First-principles data

Within transition-state theory on optB88-vdW//r²SCAN+rVV10 (no better than guessing on published processes), the initial uptake of bis(diethylamino)silane with no inhibitor on bare W(110) versus amorphous SiO2 with 4.1 OH per nm² (precursor at 10 Pa) (remark: r2SCAN+rVV10 missed its lab check on sticking probabilities; first steps on ideal surfaces, not a film's selectivity; one patch of a glass that a learned potential made; the reference surface relaxed to a lower form; the slab has a lower form; this approach missed its lab check on selectivity; uptake on W(110) may be too high) is found to have a log10 of the uptake rate on W(110) over that on SiO2 (150 °C) of 0.0, a log10 of the uptake rate on W(110) over that on SiO2 (250 °C) of 0.0 and a log10 of the uptake rate on W(110) over that on SiO2 (350 °C) of 0.3.